Computed values

| crystal | symmetry | method | remark | elastic Debye temperature [K] |
|---|---|---|---|---|
| hafnium(IV) telluride | P-3m1 | DFT-PBEsol | - | 173.4 |
| ScTaP2 | P4/mmm | DFT-HSE06 | - | 444.4 |
| Hf2ZrGa3 | Cmmm | DFT-PBEsol | - | 305.9 |
| NaLiO2 | P63/mmc | DFT (LDA) | - | 644.7 |
| Ca2AuPd | P4/mmm | DFT-r2SCAN | - | 225.4 |
| BaGeAs2O8 | C2/m | DFT-PBEsol | - | 403.7 |
| Ba2Au3Si | Pmm2 | DFT-r2SCAN | - | 167.7 |
| CaTiV2O8 | I-4m2 | DFT-PBEsol | - | 488.3 |
| CuAlSnS4 | I-4 | DFT-PBEsol | - | 306.3 |
| potassium iododichloride | R-3m | DFT-PBEsol | - | 112.2 |
| Cs3KAuI2Cl | Pm | DFT-PBEsol | - | 103.1 |
| K2Bi2O5 | P1 | DFT-r2SCAN | - | 204.9 |
| SrLa2SnO6 | R-3 | DFT-PBEsol | - | 368.8 |
| CsScGeBr3Cl3 | P1 | DFT-PBEsol | - | 118.5 |
| Al4PAs2Sb | Pmm2 | PET-OMAD-S (machine-learned potential) | - | 357.4 |
| Sc2PbZrO6 | R3 | DFT-PBEsol | - | 448.4 |
| Sr4SeS3 | Cmmm | PET-OMat-S (machine-learned potential) | - | 304.5 |
| ZrAlC2 | P4/mmm | DFT-PBEsol | - | 669.3 |
| HgMnSSe | Cm | PET-OMat-S (machine-learned potential) | not the ground state | 173.3 |
| LaO2 | C2/m | DFT-PBEsol | - | 397.6 |
| VMoSi4 | C2/m | DFT-HSE06 | - | 759.9 |
| Mg2RhAlIn2 | C2/m | PET-MAD-S 1.6 (machine-learned potential) | - | 329.8 |
| K2NaInBr4 | P2/m | DFT-PBEsol | - | 159.7 |
| SrCa2Se3 | P-3m1 | DFT-PBEsol | - | 306.9 |
| Cu2CdGeS2Te2 | Fmm2 | DFT-PBEsol | - | 237.3 |
| KCuAgBiCl6 | R3 | DFT-PBEsol | - | 114.4 |
| LaBiInS4Cl | Cm | MACE-MPA-0+D3(BJ) (machine-learned potential) | - | 270.8 |
| BaLa2Zn2 | Cmmm | DFT-PBEsol | - | 163.4 |
| FrK3Cl4 | Cmmm | HISS+SOC | - | 174.5 |
| Ba3OS2 | P-3m1 | DFT-PBEsol | - | 239.9 |
| MgCdZn2Te4 | P-4m2 | DFT-PBEsol | - | 192.1 |
| NbIO4F2 | P1 | HSE06+D3(BJ) | - | 308.7 |